Simulation summary

the gas-phase protolysis Sc(NH2)Cl2 + NH3 → Sc(NH2)2Cl + HCl; ωB97X-D3(BJ); Sc-N distance (new bond in the first product) 1.97 Å; Sc-N Mayer bond order (new bond in the first product) 1.04; Hirshfeld charge on the Sc in the first product 0.74 e; H-Cl distance (new bond in the second product) 1.28 Å; H-Cl Mayer bond order (new bond in the second product) 0.99
first saddle point along the Sc–N bond-breaking path for Sc(OH)F(H2O)-NHSc(OH)2(H2O) (ScN cluster model) + F⁻ in water, 3 further explicit waters, etchant at 1 mol/L, a path on which the metal first binds the new group; at this point: Sc-F forms; B3LYP-D4/C-PCM; Sc-N distance (bond to the leaving group) 2.206 Å; magnitude of the imaginary frequency 120 cm-1; Sc-F distance (forming bond) 2.650 Å; angle between the forming bond and the bond to the leaving group 99 degrees
the second intermediate in the aqueous cleavage of the Sc-N bond of ScCl2(H2O)-NHSc(OH)2(H2O) (a cluster model of ScN) by H2O2 (keeping its O-O bond), 3 further explicit waters, etchant at 1 mol/L, a path on which the metal first binds the new group; at this point: with the bond whole and a new group other than water on the metal; B3LYP-D4/C-PCM; Sc-N distance (bond to the leaving group) 2.177 Å